Relaxed structures from a DFT study of CH3 adsorbed on Si-terminated NiSi2(111) precovered with 5.2 CH3 per nm²

They can include metastable forms and reference structures, such as a clean host or a free molecule. Learned potentials proposed many of the starting structures, and made any amorphous part.

A slab (C7H21Ni36Si72), relaxed in rev-vdW-DF2 with the first 54 atoms held:
136
Lattice="11.5344 0 0 -5.7672 9.9891 0 0 0 27.5" pbc="T T F"
Si 0 2.22 6
Si 3.845 2.22 6
Si 7.69 2.22 6
Si -1.922 5.55 6
Si 1.922 5.55 6
Si 5.767 5.55 6
Si -3.845 8.879 6
Si 0 8.879 6
Si 3.845 8.879 6
Ni 1.922 1.11 6.785
Ni 5.767 1.11 6.785
Ni 9.612 1.11 6.785
Ni 0 4.44 6.785
Ni 3.845 4.44 6.785
Ni 7.69 4.44 6.785
Ni -1.922 7.769 6.785
Ni 1.922 7.769 6.785
Ni 5.767 7.769 6.785
Si 0 0 7.57
Si 3.845 0 7.57
Si 7.69 0 7.57
Si -1.922 3.33 7.57
Si 1.922 3.33 7.57
Si 5.767 3.33 7.57
Si -3.845 6.659 7.57
Si 0 6.659 7.57
Si 3.845 6.659 7.57
Si 1.922 1.11 9.139
Si 5.767 1.11 9.139
Si 9.612 1.11 9.139
Si 0 4.44 9.139
Si 3.845 4.44 9.139
Si 7.69 4.44 9.139
Si -1.922 7.769 9.139
Si 1.922 7.769 9.139
Si 5.767 7.769 9.139
Ni 0 0 9.924
Ni 3.845 0 9.924
Ni 7.69 0 9.924
Ni -1.922 3.33 9.924
Ni 1.922 3.33 9.924
Ni 5.767 3.33 9.924
Ni -3.845 6.659 9.924
Ni 0 6.659 9.924
Ni 3.845 6.659 9.924
Si 0 2.22 10.709
Si 3.845 2.22 10.709
Si 7.69 2.22 10.709
Si -1.922 5.55 10.709
Si 1.922 5.55 10.709
Si 5.767 5.55 10.709
Si -3.845 8.879 10.709
Si 0 8.879 10.709
Si 3.845 8.879 10.709
Si -1.891 3.313 12.291
Si 1.953 3.312 12.282
Si 5.796 3.315 12.291
Si -3.815 6.642 12.286
Si 0.029 6.638 12.291
Si 3.873 6.642 12.292
Si -5.736 9.973 12.292
Si -1.893 9.97 12.291
Si 1.953 9.971 12.303
Ni 0.039 2.205 13.031
Ni 3.874 2.203 13.03
Ni 7.72 2.206 13.048
Ni -1.89 5.528 13.037
Ni 1.954 5.523 13.031
Ni 5.795 5.532 13.037
Ni -3.813 8.863 13.038
Ni 0.029 8.857 13.048
Ni 3.88 8.86 13.048
Si 1.956 1.087 13.823
Si 5.792 1.094 13.797
Si 9.654 1.098 13.796
Si 0.03 4.422 13.825
Si 3.882 4.421 13.823
Si 7.721 4.425 13.822
Si -1.893 7.746 13.822
Si 1.956 7.738 13.797
Si 5.803 7.75 13.824
Si 0.058 2.189 15.478
Si 3.898 2.187 15.475
Si 7.741 2.192 15.529
Si -1.861 5.508 15.479
Si 1.98 5.515 15.477
Si 5.815 5.518 15.48
Si 0.055 8.837 15.529
Si 3.91 8.848 15.531
Si -3.784 8.853 15.481
Ni 5.815 1.073 16.038
Ni 9.67 1.086 16.038
Ni 1.987 7.73 16.038
Ni 1.978 1.086 16.079
Ni 0.067 4.402 16.079
Ni 3.893 4.401 16.079
Ni 7.74 4.417 16.079
Ni -1.871 7.725 16.079
Ni 5.835 7.737 16.081
Si -1.863 3.301 16.931
Si 1.977 3.297 16.926
Si 5.814 3.289 16.932
Si -3.791 6.628 16.915
Si 0.066 6.622 16.934
Si 3.902 6.62 16.93
Si -5.712 9.968 16.932
Si -1.871 9.959 16.93
Si 1.979 9.956 16.918
C 5.806 3.276 18.837
C -1.872 3.376 18.831
C 0.073 6.632 18.84
C 3.961 6.586 18.829
C -1.935 9.924 18.829
C -5.725 9.979 18.838
C 1.976 9.959 18.827
H -1.857 4.428 19.148
H -2.851 9.407 19.149
H 8.246 0.868 19.21
H 0.393 0.967 19.204
H 3.82 0.959 19.232
H 6.46 2.481 19.224
H -0.985 2.868 19.239
H 8.756 2.911 19.243
H 4.783 3.103 19.202
H 6.164 4.242 19.222
H 0.736 5.836 19.211
H 3.08 6.065 19.231
H 4.866 6.052 19.151
H -0.944 6.456 19.221
H 0.429 7.598 19.223
H 4.003 7.603 19.244
H 2.503 9.075 19.212
H -5.058 9.194 19.222
H -1.076 9.38 19.246
H 4.796 9.798 19.222
H 0.947 9.944 19.211

A slab (C7H21Ni36Si72), relaxed in rev-vdW-DF2 with the first 54 atoms held:
136
Lattice="11.5344 0 0 -5.7672 9.9891 0 0 0 27.5" pbc="T T F"
Si 0 2.22 6
Si 3.845 2.22 6
Si 7.69 2.22 6
Si -1.922 5.55 6
Si 1.922 5.55 6
Si 5.767 5.55 6
Si -3.845 8.879 6
Si 0 8.879 6
Si 3.845 8.879 6
Ni 1.922 1.11 6.785
Ni 5.767 1.11 6.785
Ni 9.612 1.11 6.785
Ni 0 4.44 6.785
Ni 3.845 4.44 6.785
Ni 7.69 4.44 6.785
Ni -1.922 7.769 6.785
Ni 1.922 7.769 6.785
Ni 5.767 7.769 6.785
Si 0 0 7.57
Si 3.845 0 7.57
Si 7.69 0 7.57
Si -1.922 3.33 7.57
Si 1.922 3.33 7.57
Si 5.767 3.33 7.57
Si -3.845 6.659 7.57
Si 0 6.659 7.57
Si 3.845 6.659 7.57
Si 1.922 1.11 9.139
Si 5.767 1.11 9.139
Si 9.612 1.11 9.139
Si 0 4.44 9.139
Si 3.845 4.44 9.139
Si 7.69 4.44 9.139
Si -1.922 7.769 9.139
Si 1.922 7.769 9.139
Si 5.767 7.769 9.139
Ni 0 0 9.924
Ni 3.845 0 9.924
Ni 7.69 0 9.924
Ni -1.922 3.33 9.924
Ni 1.922 3.33 9.924
Ni 5.767 3.33 9.924
Ni -3.845 6.659 9.924
Ni 0 6.659 9.924
Ni 3.845 6.659 9.924
Si 0 2.22 10.709
Si 3.845 2.22 10.709
Si 7.69 2.22 10.709
Si -1.922 5.55 10.709
Si 1.922 5.55 10.709
Si 5.767 5.55 10.709
Si -3.845 8.879 10.709
Si 0 8.879 10.709
Si 3.845 8.879 10.709
Si -1.895 3.311 12.278
Si 1.95 3.312 12.3
Si 5.796 3.313 12.294
Si -3.813 6.641 12.296
Si 0.03 6.641 12.289
Si 3.875 6.644 12.3
Si -5.739 9.973 12.29
Si -1.891 9.972 12.295
Si 1.952 9.975 12.278
Ni 0.02 2.2 13.036
Ni 3.881 2.197 13.048
Ni 7.722 2.201 13.028
Ni -1.89 5.527 13.028
Ni 5.806 5.531 13.048
Ni -3.809 8.859 13.042
Ni 0.035 8.862 13.027
Ni 3.871 8.871 13.035
Ni 1.948 5.534 13.054
Si 1.946 1.095 13.798
Si 5.808 1.089 13.823
Si 9.639 1.094 13.843
Si 0.028 4.418 13.825
Si 3.878 4.421 13.796
Si 7.728 4.414 13.825
Si -1.881 7.745 13.799
Si 1.955 7.756 13.823
Si 5.793 7.757 13.797
Si 7.74 2.188 15.442
Si 0.047 2.183 15.477
Si 3.906 2.183 15.529
Si -1.869 5.521 15.47
Si 1.973 5.519 15.53
Si 5.832 5.519 15.53
Si -3.786 8.849 15.529
Si 0.05 8.843 15.469
Si 3.9 8.855 15.476
Ni 1.974 1.08 16.038
Ni 3.905 4.408 16.039
Ni -1.866 7.734 16.041
Ni 5.823 7.744 16.038
Ni 5.833 1.068 16.079
Ni 9.651 1.085 16.117
Ni 0.042 4.401 16.083
Ni 7.756 4.399 16.082
Ni 1.977 7.751 16.079
Si -1.874 3.31 16.917
Si 1.977 3.293 16.925
Si 5.825 3.292 16.931
Si -3.785 6.633 16.931
Si 0.048 6.634 16.935
Si 3.907 6.633 16.925
Si -1.872 9.949 16.933
Si -5.713 9.959 16.929
Si 1.963 9.956 16.917
C 11.504 0.026 18.829
C 5.854 3.233 18.833
C 1.961 3.322 18.829
C -3.791 6.595 18.835
C 3.901 6.649 18.832
C 0.069 6.651 18.838
C -1.869 9.949 18.841
H -0.28 1.049 19.148
H 3.495 0.905 19.231
H 5.132 2.491 19.202
H 1.245 2.58 19.207
H 6.861 2.929 19.16
H 2.958 3.101 19.237
H 1.646 4.311 19.188
H 3.297 5.822 19.229
H 7.03 5.842 19.194
H -0.637 5.908 19.237
H -2.793 6.319 19.204
H 1.076 6.415 19.208
H 4.925 6.55 19.22
H -0.204 7.65 19.207
H 3.479 7.599 19.191
H -2.483 9.123 19.225
H 4.94 9.346 19.184
H -0.84 9.826 19.208
H 5.61 4.21 19.272
H -4.072 7.573 19.252
H -4.843 9.717 19.288

A slab (C7H21Ni36Si72), relaxed in rev-vdW-DF2 with the first 54 atoms held:
136
Lattice="11.5344 0 0 -5.7672 9.9891 0 0 0 27.5" pbc="T T F"
Si 0 2.22 6
Si 3.845 2.22 6
Si 7.69 2.22 6
Si -1.922 5.55 6
Si 1.922 5.55 6
Si 5.767 5.55 6
Si -3.845 8.879 6
Si 0 8.879 6
Si 3.845 8.879 6
Ni 1.922 1.11 6.785
Ni 5.767 1.11 6.785
Ni 9.612 1.11 6.785
Ni 0 4.44 6.785
Ni 3.845 4.44 6.785
Ni 7.69 4.44 6.785
Ni -1.922 7.769 6.785
Ni 1.922 7.769 6.785
Ni 5.767 7.769 6.785
Si 0 0 7.57
Si 3.845 0 7.57
Si 7.69 0 7.57
Si -1.922 3.33 7.57
Si 1.922 3.33 7.57
Si 5.767 3.33 7.57
Si -3.845 6.659 7.57
Si 0 6.659 7.57
Si 3.845 6.659 7.57
Si 1.922 1.11 9.139
Si 5.767 1.11 9.139
Si 9.612 1.11 9.139
Si 0 4.44 9.139
Si 3.845 4.44 9.139
Si 7.69 4.44 9.139
Si -1.922 7.769 9.139
Si 1.922 7.769 9.139
Si 5.767 7.769 9.139
Ni 0 0 9.924
Ni 3.845 0 9.924
Ni 7.69 0 9.924
Ni -1.922 3.33 9.924
Ni 1.922 3.33 9.924
Ni 5.767 3.33 9.924
Ni -3.845 6.659 9.924
Ni 0 6.659 9.924
Ni 3.845 6.659 9.924
Si 0 2.22 10.709
Si 3.845 2.22 10.709
Si 7.69 2.22 10.709
Si -1.922 5.55 10.709
Si 1.922 5.55 10.709
Si 5.767 5.55 10.709
Si -3.845 8.879 10.709
Si 0 8.879 10.709
Si 3.845 8.879 10.709
Si -1.891 3.316 12.292
Si 1.955 3.314 12.294
Si 5.798 3.316 12.294
Si -3.814 6.643 12.278
Si 0.029 6.642 12.277
Si 3.875 6.646 12.289
Si -5.738 9.973 12.301
Si -1.894 9.969 12.293
Si 1.95 9.97 12.3
Ni 0.036 2.212 13.049
Ni 3.879 2.204 13.043
Ni 7.721 2.21 13.048
Ni -1.89 5.536 13.027
Ni 1.953 5.533 13.025
Ni 5.802 5.534 13.026
Ni -3.811 8.853 13.038
Ni 0.024 8.851 13.039
Ni 3.874 8.857 13.056
Si 1.957 1.082 13.797
Si 5.8 1.081 13.796
Si 9.646 1.094 13.794
Si 0.031 4.432 13.822
Si 3.879 4.431 13.796
Si 7.726 4.431 13.819
Si -1.891 7.745 13.844
Si 1.951 7.745 13.824
Si 5.803 7.746 13.824
Si -1.871 5.517 15.437
Si 0.062 2.194 15.529
Si 3.903 2.191 15.53
Si 7.744 2.196 15.527
Si 1.979 5.517 15.467
Si 5.813 5.519 15.467
Si -3.783 8.845 15.481
Si 0.046 8.844 15.481
Si 3.9 8.84 15.532
Ni 1.984 1.076 16.039
Ni 5.823 1.075 16.04
Ni 9.67 1.081 16.039
Ni 3.897 4.412 16.037
Ni 0.053 4.423 16.078
Ni 7.74 4.425 16.075
Ni -1.869 7.721 16.119
Ni 1.965 7.729 16.081
Ni 5.833 7.73 16.081
Si -1.871 3.304 16.924
Si 1.984 3.303 16.928
Si 5.813 3.3 16.927
Si -3.801 6.617 16.91
Si 0.059 6.617 16.912
Si 3.899 6.617 16.939
Si -5.705 9.961 16.924
Si -1.866 9.958 16.927
Si 1.974 9.959 16.921
C 1.938 3.328 18.832
C 5.808 3.314 18.835
C -1.915 3.357 18.827
C 3.917 6.637 18.843
C -1.862 9.879 18.828
C 1.985 9.934 18.824
C -5.693 9.959 18.831
H 0.508 0.905 19.214
H 8.009 0.932 19.234
H 6.416 2.491 19.233
H 0.932 3.068 19.187
H 8.615 3.101 19.191
H 4.782 3.207 19.215
H 2.174 4.339 19.194
H 6.222 4.267 19.197
H -1.676 4.38 19.156
H 4.635 5.895 19.22
H 2.916 6.41 19.239
H 4.225 7.625 19.209
H -5.085 9.116 19.192
H -1.105 9.152 19.157
H 2.719 9.201 19.185
H -2.842 9.532 19.187
H 0.995 9.636 19.198
H 4.823 9.857 19.231
H 4.129 0.869 19.275
H 2.657 2.615 19.258
H -1.192 2.656 19.267
